Calculated properties

Q: What does r²SCAN+rVV10 give for the etch step (*Ge)SiH(OH)2 + HF(g) → *GeH + SiHF(OH)2(g) (HF breaking the last Si-Ge back bond) on slab of Ge(111) whose top-layer atoms are each capped with one H (computational cell spanning 1.25 nm² in the surface plane)?
A: The Si-F distance at the transition state (a bond that the reaction forms) is 2.08 Å, the Ge-H distance at the transition state (a bond that the reaction forms) is 1.78 Å, the fluorine–hydrogen separation in the transition state for the bond that breaks is 1.25 Å, the silicon–germanium separation in the transition state for the bond that breaks is 2.75 Å and the TS imaginary frequency (lower bound) is 853 cm⁻¹.

Q: What does r²SCAN+rVV10 give for the etch step (*O)SiF3 + CH3F(g) → *OCH3 + SiF4(g) (CH3F breaking the last Si-O back bond; once the site has reacted with 2 HF) on amorphous SiO2 with 4.1 F per nm² (at the Si that starts bonded to F at 1.56, F at 1.57, F at 1.57 and O at 1.60 Å, whose 1.60 Å bond breaks, 1.45 nm² cell) (remark: one patch of a glass that a learned potential made; one site of one small amorphous model; the surface is metastable, as it has a lower form)?
A: The Si-F distance at the transition state (a bond that the reaction forms) is 1.71 Å, the O-C distance at the transition state (a bond that the reaction forms) is 2.25 Å, the fluorine–carbon separation in the transition state for the bond that breaks is 2.17 Å, the silicon–oxygen separation in the transition state for the bond that breaks is 1.70 Å and the TS imaginary frequency (lower bound) is 426 cm⁻¹.